Simulation summary

compound; space group; system; functional; remark; result; expt.
CdZrN2; R-3m; -; r2SCAN+SOC; -; volume 12.9 Å³ per atom; -
cubic ordered Al0.75Ga0.25N; P-43m, no. 215; -; r2SCAN; -; "density 4.027 g/cm³; mean distance to the nearest neighbour 1.899 Å; lattice constant a 4.401 Å; mean distance from Al to its 4 nearest neighbours 1.891 Å; mean distance from Ga to its 4 nearest neighbours 1.951 Å"; -
monoclinic Ag3AlGa2O6; C2/m, no. 12; +1% uniaxial strain along [001]; PBEsol; without LO-TO splitting; top optical phonon 660 cm⁻¹; -
CaPdO3; C2/m; -; r2SCAN+D3(BJ)-ATM; -; energy of formation -1.57 eV per atom; -
rhombohedral BSiPN4; R3, no. 146; +4.5% biaxial strain in the (10-10) plane, other dimensions held; PBEsol; without LO-TO splitting; top optical phonon 1179 cm⁻¹; -
MgHg3SeTe3; R3m; -1.6% biaxial strain in the (0001) plane; PBEsol; without LO-TO splitting; top optical phonon 261 cm⁻¹; -
Mg2Y2Cu2As3P; Cm; -; PBEsol; -; energy of formation -0.85 eV per atom; -
cubic CaMgGe; F-43m, no. 216; -; PBEsol+D3; -; computed band gap 0.64 eV; -
LiNbO3-type lithium tantalate; -; +0.8% biaxial strain in the (10-10) plane; HSE06; -; computed smallest direct gap 5.375 eV; unstrained LiTaO3 (R3c): smallest direct gap = 4.9 eV (298 K)
tetragonal MgAl2Se4; P-42m, no. 111; -; PBEsol; -; mean electron mass 0.21 electron masses; -
monoclinic La2YF3At6; Cm, no. 8; -; PET-MAD-S 1.6+D3(BJ) (machine-learned potential); -; volume 31.4 Å³ per atom; -
cubic TiCu2Ir; Fm-3m, no. 225; -; PBEsol; -; lowest optical phonon at the zone centre (negative if imaginary) 137.3 cm⁻¹; -
tetragonal ScAg5Si; P4/mmm, no. 123; on the lattice of ScPt5Si; HISS; -; density of states within about 0.2 eV of the Fermi level 0.359 states/eV per atom; -
CaGaN; P4/mmm; -; r2SCAN-L; -; "density of states within about 0.2 eV of the Fermi level 0.305 states/eV per atom; mean Fermi velocity 6.809 10⁵ m/s"; -
hexagonal FeGa2Si; P63/mmc, no. 194; -; HSE06; without LO-TO splitting; top optical phonon 378 cm⁻¹; -
monoclinic Ca3Y2ScPt6; C2, no. 5; -; SevenNet-l3i5 (machine-learned potential); -; "transverse speed of sound in a polycrystal 1.623 km/s; elastic Debye temperature 194.3 K"; -